Calculated properties

Q: What does MACE-MPA-0 (machine-learned potential) give for ordered Ga₀.₂Al₀.₈Sb in R3m?
A: The lowest optical phonon at the zone centre (negative if imaginary) is 35.53 cm⁻¹.

Task: estimate the PET-OMat-S (machine-learned potential) result for Nb₂HfCN₂ in Imm2.
Answer: lowest optical phonon at the zone centre (negative if imaginary) 107.3 cm⁻¹

Q: What does DFT-LDA give for AlGaNP in P3m1?
A: The lowest optical phonon at the zone centre (negative if imaginary) is 63.73 cm⁻¹.

Q: What does PET-MAD-S 1.6 (machine-learned potential) give for ordered GaP₀.₂As₀.₄Sb₀.₄ in Imm2?
A: The lowest optical phonon at the zone centre (negative if imaginary) is 57.81 cm⁻¹.